| Crystal | System | Functional | Remark | Result |
|---|---|---|---|---|
| reaction Ir(C2H4)(Cp)* → Ir(Cp)* + C2H4* on Ir(211) | - | RPBE//rev-vdW-DF2 | this method puts whole depositions too far uphill | reaction energy (each species adsorbed separately) -1.14 eV |
| amorphous SiO2 with 4.1 OH per nm² | reaction Ru(tmm)(CO)3 → Ru(tmm)(CO)2* + CO (Ru(tmm)(CO)3 = tricarbonyl(trimethylenemethane)ruthenium) at a full inhibitor layer of CF3COOH (bound by CF3COOH + OH* → C2O2F3* + H2O; 3.4 per nm²), less one molecule per cell,, 1.45 nm² cell | HSE06-D3(BJ)//r²SCAN+rVV10 | not checked against measurements; one patch of a glass that a learned potential made; the slab has a lower form | reaction energy (from the separated reactants to the adsorbed products) 1.11 eV; reaction energy (from the separated reactants to the separated products) 1.28 eV |
| silicon-rich amorphous SiN:H containing 13 at.% hydrogen (modeled as Si₅₂N₅₆H₁₆) | reaction Si-N + NH3 → Si-NH2 + H-N of one molecule with one Si-N bond, averaged over 3 representative bonds | rev-vdW-DF2 on r²SCAN+rVV10 geometries | the same calculation in r2SCAN+rVV10 missed its lab check on reaction energies; the glass is a bond-switching model; many such bonds gave no path; at some sites the attacked bond doesn't fully break; at some sites it includes a lasting rearrangement of the glass | reaction energy (from the free gas and the empty glass, negative if favourable) 1.58 eV |
| H-covered 4H-SiC(0001) with bilayer steps | reaction H* + H* → H2(g) (recombinative desorption) at two neighbouring atoms of a step's edge (C-H and C-H), 2.62 nm² cell | ωB97M-V//r²SCAN+rVV10 | not checked against measurements | reaction energy (to the separated products) 4.65 eV |
| Ru(0001) clean surface | reaction RuO4 → RuO3* + O* (dissociative adsorption), 1.01 nm² simulation cell | RPBE//r²SCAN+rVV10 | not checked against measurements | reaction energy (from the separated reactants to the product, at the best site found) -3.67 eV |
| the reaction CH3C(CH)NH* → CH3C(CH)N* + H* on Si-terminated CoSi2(111) | - | RPBE//rev-vdW-DF2 | not checked against measurements | reaction energy (each species adsorbed separately) 0.45 eV |
| reaction Mo(CH₂CHCH₂)* + O* → Mo(CH₂CCH₂)* + OH* on the Mo(111) surface | - | RPBE//rev-vdW-DF2 | this method puts whole depositions too far uphill | reaction energy (each species adsorbed separately) 0.55 eV |
| breakdown of Al(CH₃)Cl already adsorbed on Al/Ir-terminated IrAl(110) into AlCl* and CH₃* | - | RPBE//rev-vdW-DF2 | this method puts whole depositions too far uphill | reaction energy (each species adsorbed separately) -0.11 eV |
| loss of one I atom from adsorbed AlHI₂ to the surface, forming AlHI* and I*, on Al-terminated CuAl₂(001) (θ phase) | - | RPBE//rev-vdW-DF2 | this method puts whole depositions too far uphill | reaction energy (each species adsorbed separately) 0.08 eV |
| transformation of surface-bound Ta(NH₃)Br₅ into surface-bound Ta(HBr)(NH₂)Br₄ on the nitrogen-terminated (101̄1) face of epsilon-TaN | - | RPBE//rev-vdW-DF2 | this method puts whole depositions too far uphill | reaction energy (each species adsorbed separately) 1.30 eV |
| the reaction CH2NCH* → CH2NC* + H* on Ni/Si-terminated NiSi(010) (axes b < a < c) | - | optB88-vdW//rev-vdW-DF2 | not checked against measurements | reaction energy (each species adsorbed separately) 0.37 eV |
| MoF₃* → MoF₂* + F* on the Si-terminated (101̄1) surface of hexagonal MoSi₂ | - | RPBE//rev-vdW-DF2 | this method puts whole depositions too far uphill; the surface itself rearranges; a bond is so stretched that an adsorbate may be little more than its pieces | reaction energy (each species adsorbed separately) -0.46 eV |
| fragmentation of adsorbed SiCl₂OH into SiCl₂ and OH adspecies on Si-terminated Mo₃Si(110) | - | r²SCAN+rVV10//rev-vdW-DF2 | not checked against measurements | reaction energy (each species adsorbed separately) 0.37 eV |
| amorphous Al₂O₃ at a coverage of 7.2 OH/nm² after conversion of one O-H* site to O-Ru(EtCp)* by Ru(EtCp)₂ with release of EtCpH | reaction Ru(EtCp)* + H2 → RuH* + EtCpH, 1.11 nm² periodic slab model | ωB97M-V//r²SCAN+rVV10 | not checked against measurements; one patch of a glass that a learned potential made; the reference surface relaxed to a lower form; the slab has a lower form | reaction energy (from the separated reactants to the adsorbed products) 0.49 eV; reaction energy (from the separated reactants to the separated products) 3.88 eV; reaction energy (from the separated reactants to the separated products, with the surface annealed) 3.23 eV; desorption energy of the gaseous product 3.39 eV |
| reaction Ni(tmeda)* → Ni* + tmeda* on Al/Ni-terminated NiAl(110) | tmeda: tetramethylethylenediamine | rev-vdW-DF2 | this method puts whole depositions too far uphill | reaction energy (each species adsorbed separately) 0.54 eV |
| clean Cu(111) surface | reaction C6H4N3* + H2O → benzotriazole + OH* at a full inhibitor layer of benzotriazole (bound by benzotriazole → C6H4N3* + ½ H2; 4.7 per nm²), 1.48 nm² periodic slab model | RPBE//r²SCAN+rVV10 | r2SCAN+rVV10 missed its lab check on layers' densities and losses; other bonds change too | reaction energy (from the separated reactants to the separated products) -1.37 eV; desorption energy of the gaseous product -1.53 eV |
| H loss from adsorbed MoO₂(NH₃)Cl to give MoO₂(NH₂)Cl* and H* on β-Mo₂N(001) with Mo/N termination | - | optB88-vdW//rev-vdW-DF2 | this method puts whole depositions too far uphill | reaction energy (each species adsorbed separately) -1.04 eV |
| Si₀.₅Ge₀.₅(100)-(2×1):H surface (one H per dimer atom) | reaction Si-H* + SiH3(NiPr2) → Si-SiH3* + HNiPr2 (ligand exchange on a hydrogen-ended surface), 1.22 nm² simulation cell | RPBE//r²SCAN+rVV10 | not checked against measurements; one random arrangement of the alloy; the by-product is still bonded | reaction energy (from the separated reactants to the adsorbed products, before desorption) 1.01 eV; desorption energy of the gaseous product -1.14 eV |
| 2×1-reconstructed Si(100) with both atoms of each dimer terminated by one H apiece | reaction Ru(tmm)(CO)3 → Ru(tmm)(CO)2* + CO (Ru(tmm)(CO)3 = tricarbonyl(trimethylenemethane)ruthenium), 1.18 nm² periodic slab model | optB88-vdW//r²SCAN+rVV10 | not checked against measurements | reaction energy (from the separated reactants to the adsorbed products) 0.24 eV; reaction energy (from the separated reactants to the separated products) 0.48 eV; desorption energy of the gaseous product 0.24 eV |
| elementary step N₂* → 2N* on the Rh(211) surface | - | rev-vdW-DF2 | not checked against measurements | reaction energy (each species adsorbed separately) -0.47 eV |
| the reaction TaF* → Ta* + F* on Si-terminated TaSi2(10-12) | - | optB88-vdW//rev-vdW-DF2 | this method puts whole depositions too far uphill | reaction energy (each species adsorbed separately) 1.31 eV |
| a-HfO₂ with 6.7 OH/nm² | reaction O-H* + ZrCp(NMe2)3 → O-Zr(C5H5)(NMe2)2* + HNMe2 (first ligand exchange), 1.19 nm² simulation cell | RPBE//r²SCAN+rVV10 | not checked against measurements; one patch of a glass that a learned potential made; other bonds change too | reaction energy (from the separated reactants to the separated products) -0.64 eV; reaction energy (from the separated reactants to the adsorbed products, before desorption) 0.15 eV; desorption energy of the gaseous product -0.79 eV |
| clean W(110) surface | reaction [S]* + TaCl5 → Cl* + [S]TaCl4* at a full inhibitor layer of butanethiol (bound by BuSH → C4H9* + S* + ½ H2; 2.7 per nm²), 1.48 nm² periodic slab model | r²SCAN+rVV10 | not checked against measurements; the separated products may be too high | reaction energy (from the separated reactants to the separated products) 3.40 eV |
| Al/Co-terminated CoAl(110): AlH₃(N(CH₃)₃)* -> AlH₃* + N(CH₃)₃* | - | RPBE//rev-vdW-DF2 | this method puts whole depositions too far uphill | reaction energy (each species adsorbed separately) 0.38 eV |
| hydrogen transfer from adsorbed CH₃CH₂CH₃ to the Si-terminated TiSi(210) surface (b < c < a setting) to form adsorbed CH₃CH₂CH₂ | - | RPBE//rev-vdW-DF2 | not checked against measurements | reaction energy (each species adsorbed separately) 0.90 eV |
| amorphous Si₃N₄ with 4.3×10¹⁴ cm⁻² NH₂ and 4.3×10¹⁴ cm⁻² NH | reaction [C2H3O2]* + Hf(MeCp)2Me2 → Me* + [C2H3O2]Hf(MeCp)2Me (Hf(MeCp)2Me2 = dimethylbis(methylcyclopentadienyl)hafnium) at a full inhibitor layer of acetic acid (bound by AcOH + NH2* → C2H3O2* + NH3; 4.3 per nm²), 1.16 nm² periodic slab model | rev-vdW-DF2//r²SCAN+rVV10 | not checked against measurements; its edge-sharing tetrahedra may be unusually reactive; one patch of a glass that a learned potential made; the slab has a lower form | reaction energy (from the separated reactants to the adsorbed products) -1.54 eV; reaction energy (from the separated reactants to the separated products) -0.75 eV |
| dissociation of adsorbed SiHN(CH₃)₂ into SiN(CH₃)₂* and H* on Si-terminated C54 TiSi₂(111) | - | RPBE//rev-vdW-DF2 | not checked against measurements | reaction energy (each species adsorbed separately) 0.33 eV |